{"compound": "monoclinic HfO2", "space_group": "P2_1/c", "system": "Al dopant on a Hf site neighboring an Al dopant on a Hf site, charge -1, spin 1/2, about C1 symmetry, nucleus: Hf with 7 O at 2.03 to 2.32 Å, 4.81 Å from the atom with the most spin", "method": "r²SCAN on HSE06 geometries", "remark": "this charge is never the stable one; the isotropic part lacks core polarization", "isotropic hyperfine coupling constant of ¹⁷⁷Hf [MHz]": 1.78, "dipolar ¹⁷⁷Hf hyperfine coupling constant T (A∥ = a_iso + 2T) [MHz]": 0.28}